{"formula": "MgSnN₂", "sg": "No. 33", "case": "vanadium substitutional on Sn, on 1 of 8 sublattice sites", "xc": "MS2", "total magnetization of the cell [μ_B]": 0.926, "largest local spin magnetic moment μ_spin [μ_B]": 0.843}
{"formula": "Nb₂Co", "sg": "No. 140", "case": "(101)-oriented surface, 7.7 Å thin film", "xc": "r2SCAN+rVV10", "surface energy per unit area [J/m²]": 3.0}
{"formula": "ZrIr₂Zn", "sg": "No. 225", "case": "Pd_Ir, on 1 of 16 sublattice sites", "xc": "DFT (PBEsol)", "electronic DOS in a window of about ±0.4 eV centered on the Fermi energy [states/eV per atom]": 0.314}
{"formula": "Sr3Fe2O7", "sg": "I4/mmm", "case": "N substituting for O (site 1 of 3), 1 in 28", "xc": "BEEF-vdW", "electronic DOS in a window of about ±0.4 eV centered on the Fermi energy [states/eV per atom]": 0.296, "degree of spin polarisation around EF [%]": -34.15, "total magnetization of the cell [μ_B]": 26.35, "largest local spin magnetic moment μ_spin [μ_B]": 2.780}
{"formula": "Hf2VCN2", "sg": "P3m1", "case": "Ti substituting for Hf (next to 6 N), 1 in 8", "xc": "DFT (r2SCAN)", "remark": "doubtful: the cells may differ in a second way, such as a distortion that only some of them made, so their differences needn't come from the stated change", "electronic DOS in a window of about ±0.4 eV centered on the Fermi energy [states/eV per atom]": 0.346}
{"formula": "Co₁₃Au₂Ni₁₂", "sg": "No. 8", "case": "closely spaced impurity pair", "xc": "DFT (PBEsol)", "electronic DOS in a window of about ±0.4 eV centered on the Fermi energy [states/eV per atom]": 1.092, "degree of spin polarisation around EF [%]": -64.00, "total magnetization of the cell [μ_B]": 28.44, "largest local spin magnetic moment μ_spin [μ_B]": 1.721, "defect pairing energy (negative when pairing is favourable) [eV]": 0.040}
{"formula": "MgCN₂", "sg": "No. 194", "case": "Au_Mg, on 1 of 18 sublattice sites", "xc": "DFT (PBEsol)", "energy of substitution [eV]": 5.9}
{"formula": "Zr6C2O", "sg": "Pnnm", "case": "(010) surface, 8.5 Å film", "xc": "DFT (r2SCAN)", "surface energy per unit area [J/m²]": 2.3}